First-principles data

CaAl2Ge2 (P-3m1), on the lattice of YAl2Ge2 | rev-vdW-DF2 (remark: without LO-TO splitting) | top zone-centre optical mode 293 1/cm